Computed values

Molybdenum atoms randomly occupying silicon lattice sites in molybdenum disilicide (space group I4/mmm, #139) (9% Si-site defects, equivalent to 5.8 in every 100 lattice sites, spins initialized ferromagnetically) was studied in LDA on PBEsol geometries (remark: relaxed without spin), where its mean size of an atom's magnetic moment equals 0.00 μB and its largest size of an atom's magnetic moment equals 0.00 μB.

Within r2SCAN on PBEsol geometries, amorphous Co35W65 (melt-quenched, begun with parallel moments) (remark: not fully relaxed; this functional tends to overestimate metals' moments; a learned potential made the glass) is found to have a mean size of an atom's magnetic moment of 0.30 μB and a largest size of an atom's magnetic moment of 1.54 μB.